Simulation summary

r²SCAN predicts that rhombohedral Al$_3$B$_2$N$_4$Sb (R3m, No. 160) has a ΔE$_f$ of -0.7 eV per atom.